Calculations on AgPTe in Pnma with r²SCAN yield a volume of 26 Å³/atom.

Calculations on the (2 0 1) surface of Pd<sub>5</sub>Ga<sub>3</sub> in #55 with RPBE (remark: on (201), next to Ga and Pd) yield a barrier to splitting adsorbed O2 in RPBE of 0.119 eV, an energy of O2's fragments side by side in RPBE of -2.32 eV and a transition-state energy for splitting O2 in RPBE of -0.54 eV.

With HSE, we obtain for RbLaMo<sub>2</sub>O<sub>8</sub> in #126 a formation energy of -2.5 eV/atom.

Calculations on the (2 1 1) surface of ZnSiBi<sub>2</sub> in #122 with r²SCAN yield a surface energy of 0.5 J/m2.

With DD-RSH-CAM with spin-orbit coupling, we obtain for Sr<sub>3</sub>WO<sub>6</sub> in #14 a computed excess of the least direct gap over the band gap by DD-RSH-CAM of 0.21 eV.

Calculations on Hg<sub>3</sub>Te<sub>2</sub>Se in #44 with r2SCAN+rVV10, from the elastic constants yield a longitudinal sound speed of a polycrystal of 2.83 km/s, a shear sound speed of a polycrystal of 1.28 km/s and a Debye temperature from the elastic constants of 132 K.

With HSE, we obtain for Tm<sub>2</sub>MgS<sub>4</sub> in #227 (remark: 4f levels left out) a computed least direct gap of 2.85 eV and a computed band gap with spin-orbit coupling of 2.80 eV.

Calculations on TiNbIr<sub>2</sub> in #123 with r²SCAN yield a density of 14.19 g/cm³, an energy above competing phases of -9 meV/atom, a cohesive energy of 7.14 eV/atom and a states at Fermi level of 0.30 per eV per atom.